Calculated properties

reaction Rh(Me-amd)(CO)2(g) + 5/4 O2(g) → Rh(s) + 2 HCN(g) + 3 CO(g) + CH4(g) + 3/2 H2O(g), Me-amd: N,N'-dimethylacetamidinate / CCSD(T) with measured sublimation enthalpies / ΔH_rxn(298 K): -3.06 eV
diamond-cubic Ge, Ca at an interstitial site, in the lowest-energy configuration along its migration path / r2SCAN (remark: this method missed its lab check) / trace of the relaxation volume tensor for q = +2, EF at the VBM: 30.8 Å^3 / relaxation volume in charge state +2 with the Fermi level at the conduction band minimum: 45.7 Å^3